First-principles data

Crystal & Method & Remark & Result \\
\hline
the gas-phase addition Nb((CH3)3CN)(N(CH3)2)3 + BCl3 → Nb(BCl2NC(CH3)3)(N(CH3)2)3Cl & transition-state theory with Eckart tunneling on ωB97M-V//ωB97X-D3(BJ) & not checked against measurements; overstated, as the saddle lies below the reactants; may be far slower at low pressure & log10 rate constant (cm3 molecule-1 s-1, 100 °C, high-P limit) -15.0; log10 rate constant (cm3 molecule-1 s-1, 200 °C, high-P limit) -15.1; log10 rate constant (cm3 molecule-1 s-1, 300 °C, high-P limit) -15.2; log10 rate constant (cm3 molecule-1 s-1, 400 °C, high-P limit) -15.2 \\
SnCl2F2 + HF → SnClF3 + HCl (gas-phase protonolysis) & transition-state theory with Eckart tunneling on r2SCAN-D4//ωB97X-D3(BJ) & the same calculation in ωB97M-V missed its lab check on rates & log10 rate constant (cm3 molecule-1 s-1, 100 °C, high-P limit) -17.6; log10 rate constant (cm3 molecule-1 s-1, 200 °C, high-P limit) -16.7; log10 rate constant (cm3 molecule-1 s-1, 300 °C, high-P limit) -16.0; log10 rate constant (cm3 molecule-1 s-1, 400 °C, high-P limit) -15.5 \\
oxidative addition reaction NiCl2 + CH4 → NiH(CH3)Cl2 in the gas phase & transition-state theory with Eckart tunneling on PBE0-D3(BJ)//ωB97X-D3(BJ) & the same calculation in ωB97M-V missed its lab check on rates; needs a change of spin, so may be far slower; may be far slower at low pressure; a path in another spin may be far faster & triplet-channel log₁₀[k∞(100 °C)/(cm³ molecule⁻¹ s⁻¹)] -47.3; triplet-channel log₁₀[k∞(200 °C)/(cm³ molecule⁻¹ s⁻¹)] -39.4; triplet-channel log₁₀[k∞(300 °C)/(cm³ molecule⁻¹ s⁻¹)] -34.2; triplet-channel log₁₀[k∞(400 °C)/(cm³ molecule⁻¹ s⁻¹)] -30.5 \\
Al(CH3)Cl2 + HCl → AlCl3 + CH4 (gas-phase protonolysis) & transition-state theory with Eckart tunneling on r2SCAN-D4//ωB97X-D3(BJ) & the same calculation in ωB97M-V missed its lab check on rates & log10 rate constant (cm3 molecule-1 s-1, 100 °C, high-P limit) -13.2; log10 rate constant (cm3 molecule-1 s-1, 200 °C, high-P limit) -13.2; log10 rate constant (cm3 molecule-1 s-1, 300 °C, high-P limit) -13.2; log10 rate constant (cm3 molecule-1 s-1, 400 °C, high-P limit) -13.2 \\